Computed values

## Si vacancy near the interface of SiO$_{2}$ on the (1$\bar{1}$00) face of 4H-SiC, at a depth of 1.9 Å in the 4H-SiC from interface 1, site bound to 4 C
r²SCAN results
remark: one site in one model; the defect moves or rebonds away from this site; its rebonding leaves an atom further out short of a bond; a broken-symmetry spin state; the same calculation in HSE06 missed its lab check
+1/0 CTL referenced to the 4H-SiC VBM: 1.40 eV